Computed values

## (11-20)-oriented RaCd2Sb2 surface (space group P-3m1), t_film = 12.0 Å
HISS+SOC results
electron affinity: 3.01 eV

## (10-10)-oriented NbW2 surface (space group P-3m1), t_film = 15.6 Å
WC results
work function: 4.27 eV

## VAlO3 (space group P21/m), (100) surface, 19.6 Å film
PBEsol+U results
remark: not the ground state
largest spin moment on one atom: 1.968 μB

## Sc5Ru4Pt (space group P4/mmm)
HSEsol results
theoretical band gap: 0.00 eV

## B2AsP (space group P-4m2)
DFT (r2SCAN) results
lattice constant a: 3.292 Å
lattice constant c: 4.663 Å

## Ge5Si9C2 (space group Cm), point defect Ga_Si (site 6 of 9), substitution level 1/27
DFT (r2SCAN) results
substitution energy: 0.63 eV

## Fe3Ge (space group Pm-3m), point defect Si_Ge, with 25% silicon
DFT (LDA) results
density of states within about 0.4 eV of the Fermi level: 0.938 states/eV per atom
spin polarisation near the Fermi level: -55.11 %
net spin moment of the cell: 25.5 μB
largest spin moment on one atom: 2.209 μB

## TiCoSi (space group P31m), point defect Rh_Si (next to 6 Co and 3 Ti), substitution level 1/9
hybrid DFT (HSE06) results
density of states within about 0.4 eV of the Fermi level: 0.368 states/eV per atom

## (1 0 0)-oriented In5AsSb4 surface (space group I-4), t_film = 5.1 Å
HISS+SOC results
theoretical smallest direct gap: 0.912 eV

## TiMnFeAl (space group F-43m)
MACE-MPA-0 (machine-learned potential) results
lowest optical phonon at the zone centre (negative if imaginary): 205.2 cm⁻¹

## Ni2In3 (space group P-3m1), point defect Re_Ni, substitution level 1/12
DFT (r2SCAN) results
remark: doubtful
substitution energy: 2.19 eV

## In2Se, film, in (001) orientation,, t ≈ 9 Å, outermost In atoms replaced with Li
DFT (r2SCAN) results
density of states within about 0.2 eV of the Fermi level: 0.110 states/eV per atom